With GGA-PBEsol, we obtain for an Au1 Mg6 Zn1(100) slab (I4/mmm, tetragonal) (9.1 Å film) a density of states within about 0.2 eV of the Fermi level of 0.345 states/eV per atom.
Calculations on a neutral oxygen vacancy defect (next to 1 Fe and 3 Ti) in iron dititanate (P1̄, triclinic) (32-atom cell, from the pure elements) with r2SCAN meta-GGA yield a formation energy of 5.3 eV.
Calculations on an aluminum atom occupying a mercury lattice site in Hg1 Rb6 S4 (P6₃mc, hexagonal) (1 in 4) with r2SCAN meta-GGA yield a lattice constant a of 10.41 Å, a lattice constant c of 7.968 Å, a mean distance from the doped site to its 4 nearest neighbours of 2.303 Å and a change in volume per atom of -0.294 %.
With r2SCAN meta-GGA, we obtain for Ge substituting for Co in hcp Co (P63/mmc) (1 in 36) a lattice constant a of 2.477 Å, a lattice constant c of 4.026 Å, a mean distance from the doped site to its 12 nearest neighbours of 2.511 Å and a change in volume per atom of 1.087 %.
With HSE06 hybrid DFT, we obtain for a tellurium atom occupying a bromine lattice site (site 2 of 2) in Br2 Ca1 H1 (P1̄, triclinic) (1 in 16) a lattice constant a of 4.364 Å, a lattice constant b of 7.422 Å, a lattice constant c of 10.35 Å, a mean distance from the doped site to its 3 nearest neighbours of 3.143 Å and a change in volume per atom of 5.685 %.
Calculations on ordered NaMo₀.₅W₀.₅In₂F₆ (I4/mmm, tetragonal) with r2SCAN meta-GGA (remark: doubtful: two programs disagree under PBEsol) yield a magnetic moment of 0.1 μB per atom.
With HISS, we obtain for a Ba1 Ga4 Pt2 Rh1(101̄0) slab (R3̄m, rhombohedral) (3.7 Å film) (remark: doubtful: it includes the strain energy of another functional's geometry) a surface energy of 1.2 J/m².
Calculations on ordered Ga₀.₇₅Al₀.₂₅P₀.₅Sb₀.₅ (Pmm2, orthorhombic) with PET-OMat-S (machine-learned potential) yield a shear modulus (Hill average) of 35.85 GPa, a Young's modulus (Hill average) of 89.00 GPa, a Poisson's ratio (Hill average) of 0.241 and a Vickers hardness (empirical estimate) of 5.414 GPa.
Calculations on a neutral iron vacancy defect (next to 6 Fe and 2 Ti) in Fe7 Ti1 (Im3̄m, cubic) (32-atom cell, Ti-rich) with PET-OMat-S (machine-learned potential) yield a formation energy of 1.7 eV.
Calculations on a germanium atom occupying a phosphorus lattice site (next to 1 Ga and 3 In) in Ga2 In1 P3 (Pmn2₁, orthorhombic) (1 in 12) with OFR2 yield a substitution energy of 1.5 eV.
Calculations on Ga3 Nb1 Ti4 (I4/mcm, tetragonal) with GGA-PBEsol yield a bulk modulus of 138 GPa.
Calculations on a sulfur atom occupying a tellurium lattice site (site 2 of 2) in Ge1 La4 Te3 (Cmmm, orthorhombic) (1 in 12) with PET-OMat-S (machine-learned potential) yield a substitution energy of -1.0 eV.
Calculations on the (100) surface of Mg2C3 (C2/m) (9.3 Å film) with mBEEF yield an ionization energy of 4.3 eV.
Calculations on a Ni2 P3 V1(010) slab (Pmc2₁, orthorhombic) (8.6 Å film) with GGA-PBEsol yield a magnetic moment of 0.2 μB per atom.
Calculations on an Al4 Ir1 Ni2 Pt1(100) slab (I4mm, tetragonal) (10.1 Å film) with r2SCAN meta-GGA yield a mean distance to the nearest neighbour of 2.494 Å, a distance between the film's outermost nuclei of 8.399 Å and a shortest distance between two atoms of 2.374 Å.
Calculations on Al2 As4 Ba2 Mg1 (C2/m, monoclinic) with r2SCAN meta-GGA yield a lattice constant a of 15.90 Å, a lattice constant b of 4.059 Å, a lattice constant c of 7.591 Å, a density of 4.675 g/cm³, a mean distance to the nearest neighbour of 2.679 Å and a β of the conventional cell of 108.8 °.